Calculated properties

crystal & symmetry & theory & density of states within about 0.2 eV of the Fermi energy [states/eV per atom] \\
\hline
hexagonal Pt$_{2}$Ge & #194 & DFT (PBEsol) & 0.539 \\